Computed values

When interstitial W in B4C in Cm is calculated with HSE06 hybrid DFT (remark: a lower state may be missing; a charge may not be stable; this method missed its lab check), the lower limit of the stable charge states is -3 e.